Calculated properties

A (110)-oriented surface of zincblende silicon carbide (H-capped slab of thickness 12.4 Å) was studied in LDA, where its CBM depth below vacuum equals 3.45 eV.

Within PBEsol, a (100)-oriented surface of orthorhombic ordered Mg0.2Hg0.6Zn0.2Te in Imm2 (film 4.5 angstroms in thickness) is found to have a CBM depth below vacuum of 3.70 eV.